Calculated properties

Within PBEsol, an In_{Cu} center in CuAl2 (copper dialuminide) in I4/mcm (remark: not checked against measurements) is found to have a formation energy relative to that of In's most stable site (extreme Cu-rich limit, where a native defect costs no energy) of 1.80 eV, a formation energy relative to that of In's most stable site (extreme Al-rich limit, where a native defect costs no energy) of 0.47 eV and a formation energy relative to that of In's most stable site (chemical potentials midway between their two extremes) of 1.13 eV.
An In_{Al} center in Al3Sc (scandium trialuminide) in Pm-3m was studied in r²SCAN (remark: not checked against measurements), where its formation energy relative to that of In's most stable site (extreme Al-rich limit, where a native defect costs no energy) equals 0.00 eV, its formation energy relative to that of In's most stable site (extreme Sc-rich limit, where a native defect costs no energy) equals 0.00 eV and its formation energy relative to that of In's most stable site (chemical potentials midway between their two extremes) equals 0.00 eV.